crystal & case & method & remark & log10 of the uptake rate on Ru(0001) over that on Si3N4 (150 °C) & log10 of the uptake rate on Ru(0001) over that on Si3N4 (250 °C) & log10 of the uptake rate on Ru(0001) over that on Si3N4 (350 °C) \\
\hline
bare Ru(0001) versus amorphous Si$_3$N$_4$ with 4.3 NH$_2$ and 4.3 NH per nm² & initial uptake of bis(ethylcyclopentadienyl)ruthenium after the inhibitor acetylacetone (enol) (100 Pa; a layer with a one-molecule gap in each cell wherever it stays), precursor supplied at 10 Pa & transition-state theory on rev-vdW-DF2//r2SCAN+rVV10 (no better than guessing on published processes) & this method missed its lab check on sticking probabilities; first steps on ideal surfaces, not a film's selectivity; one patch of a glass that a learned potential made; the slab has a lower form; this approach missed its lab check on selectivity; uptake on Ru(0001) may be too high; uptake on Si3N4 is rough & 23.0 & 18.6 & 15.6 \\